DFT results

According to GGA-PBEsol, LaRhO3 (space group Pnma) has a ΔH_f of -2.21 eV atom⁻¹.